Computed values

- silver indium telluride (AgInTe2) (P-4m2), CB electrons: r²SCAN with spin–orbit coupling (remark: The undoped crystal's own electrons and holes change the coefficient by 10 μV/K or more up to 10¹⁸ per cm³ at 600 K and up to 10¹⁹ at 900 K, and the second set's often at heavier doping and lower temperature too. Those values hang on the gap, and on giving electrons and holes the same relaxation time. r2SCAN usually makes a gap too narrow. HSE06 gives these bands a gap of 0.45 eV) 600 K Seebeck coefficient when doped to 1e+18 carriers per cubic centimeter -142 uV/K, 600 K Seebeck coefficient when doped to 1e+19 carriers per cubic centimeter -143 uV/K, 600 K Seebeck coefficient when doped to 1e+20 carriers per cubic centimeter -96 uV/K
- BaZn2Sn2 (P4/nmm): DFT-r2SCAN temperature coefficient of resistivity at 300 K 0.34 % per K, volume resistivity at 77 K 4.4 micro-ohm cm, ρ_wire (8 nm, 300 K, best of three axes) 39 micro-ohm cm, current-weighted carrier mean free path ℓ (300 K) 11 nm, τ_Drude (300 K) 11 fs, κe (Wiedemann–Franz, 300 K) 35 W m⁻¹ K⁻¹
- N12OP6Zn4 (I-43m): DFT-r2SCAN (remark: signs depend on the cell's orientation) piezoelectric constant e14 0.09 C/m²
- erbium arsenide (ErAs) (Fm-3m), CB electrons: DFT-HSE06 600 K Seebeck coefficient when doped to 1e+18 carriers per cubic centimeter -11 uV/K, 600 K Seebeck coefficient when doped to 1e+19 carriers per cubic centimeter -11 uV/K, 600 K Seebeck coefficient when doped to 1e+20 carriers per cubic centimeter -13 uV/K, 600 K Seebeck coefficient when doped to 1e+21 carriers per cubic centimeter -25 uV/K